Computed values

CaAg2Si2 (space group I4/mmm), +2.4% biaxial strain in the (100) plane, other dimensions held by r2SCAN meta-GGA → ⟨d_NN⟩ 2.629 Å, min. Ag–1NN distance 2.634 Å, largest Ag–ligand distance in the first coordination shell 2.660 Å
triclinic C15H26O3S (space group P1, triclinic), at 1 GPa by rVV10 → ⟨d_NN⟩ 1.125 Å, min. O–1NN distance 0.987 Å, largest O–ligand distance in the first coordination shell 1.552 Å
orthorhombic zirconium pentatelluride (ZrTe5) (space group Cmcm, orthorhombic), -3% biaxial strain in the (001) plane, other dimensions held by r2SCAN+D3(BJ) → ⟨d_NN⟩ 2.872 Å, min. Te–1NN distance 2.772 Å, largest Te–ligand distance in the first coordination shell 3.542 Å
La2OsRhSi4 (space group Amm2), +2% uniaxial strain along [100], other dimensions held by r2SCAN meta-GGA → ⟨d_NN⟩ 2.611 Å, min. Os–1NN distance 2.396 Å, largest Os–ligand distance in the first coordination shell 2.427 Å
CuGaCl3Br (space group P1) by DFT (PBEsol) (remark: doubtful) → ⟨d_NN⟩ 2.240 Å
orthorhombic SrSnO3 (space group Pnma), +3.6% shear strain between [001] and [010] by HSE06 hybrid DFT → ⟨d_NN⟩ 2.144 Å, min. Sn–1NN distance 2.050 Å, largest Sn–ligand distance in the first coordination shell 2.065 Å
orthorhombic C1 Ge3 Nb2 Si2 (space group Cmm2, orthorhombic), on the lattice of Pb2Si2CGe3 by r2SCAN meta-GGA → ⟨d_NN⟩ 2.241 Å, average Nb-site bond length (4 nearest neighbors) 2.611 Å
LaPdMnGe2 (space group I-4m2), spins up-up-down by DFT (PBEsol) → ⟨d_NN⟩ 2.654 Å